{"compound": "a-InGaZnO4", "system": "O atom (neighbours Ga at 1.84 Å (which has 4 O), Zn at 1.91 Å (4 O), Zn at 2.24 Å (4 O), In at 2.27 Å (5 O)), quenched structure 2, no defects, broadening of 1 eV, energy axis shifted so the ZnO peak matches experiment", "method": "r2SCAN with half a core hole", "remark": "not checked against measurements; a learned potential made the glass", "σ_peak (O K-edge absorption, 1st of 4 peaks) [Mb]": 0.94, "maximum cross-section σ_max of O K-edge absorption peak 2 of 4 [Mb]": 1.18, "O K-edge absorption cross section at the 3rd of 4 peaks [Mb]": 1.12, "photoabsorption cross-section σ at O K-edge peak 4 of 4 [Mb]": 0.44}